1. BaF4Fe (Cmc21), (100) face, terminated by BaF4Fe over BaF4Fe: r2SCAN+U E_vac − E_HOMO of the slab 3.80 eV, tensile surface stress τ averaged over in-plane directions 0.6 N/m